Simulation summary

[r2SCAN] alpha-quartz silicon dioxide (P3221), complex formed by a fluorine substitutional on oxygen and a hydrogen interstitial defect, charge 0, C1 symmetry, local vibrational mode: the highest of 4, mainly a stretch of Si-H: harmonic vibrational wavenumber = 2512 1/cm, harmonic frequency with the defect's H replaced by D = 1803 1/cm, harmonic vibrational frequency with silicon-30 substituted for silicon-28 at a site 1.44 Å from the defect's hydrogen atom = 2510 1/cm
[r²SCAN+rVV10] (110) surface of silicon covered by hydrogen atoms, gain peak (mostly the Si-H stretch of SiH bonded to Ge and two Si) in the infrared difference spectrum (after less before, reacting groups only, field normal to the surface, 20 cm-1 line width) of the step H* + H* → H2(g) (at two bonded surface atoms (Ge-H and Ge-H)), 1.3 nm² cell (remark: the product may have lower forms): ω_harm = 2128 1/cm
[r2SCAN] beta-silicon nitride, magnesium substitutional on silicon, charge -2, Cs symmetry, local vibrational mode: the 2nd highest of 3, mostly of atoms other than the defect's Mg: harmonic vibrational wavenumber = 1199 1/cm
[rev-vdW-DF2] amorphous HfO2 with 6.7 OH/nm², band of the bend of OH bonded to two Hf (the 4th highest in wavenumber of 5 such; 2 modes per cell), 1.2 nm² cell (remark: such values missed their lab check in r2SCAN+rVV10; one small patch, and a learned potential made the glass): intensity-weighted centroid of the harmonic frequencies = 729 1/cm